Calculated properties

At the HSE06 level, As2Rb2Sn (space group Ibam) shows a calculated band gap of 1.5 eV. At the r²SCAN+rVV10 level, AgHgIS (space group Pna2_1) shows a net magnetic moment of 0.0 μB per atom. According to r²SCAN+U, Ce2UO6 (space group Immm) has a volume of 14 Å³ per atom. As measured, SrCdBi2 (I4/mmm) has a density of 8.35 g/cm³ (SrZnBi2 type, single crystal, X-ray density, X-ray diffraction). At the r2SCAN level, SrCdBi2 (space group I4/mmm) shows a density of 8.07 g/cm³, a cohesive energy of 2.44 eV/atom and a states at Fermi level of 0.21 per eV per atom.